Calculated properties

A neutral Na vacancy (site 3 of 4) in Na4MgSi2Se6 (C2) (26-atom cell, from the pure elements) was studied in HSE06 (remark: doubtful: it includes the strain energy of another functional's geometry), where its energy of formation equals 3.30 eV.